* NpWO6 (R-3): r²SCAN+U shear modulus 50 GPa, modulus of elasticity in tension 104 GPa
* Bi2Ge2Te5 (P-3m1): r2SCAN V/N 33.5 A^3/atom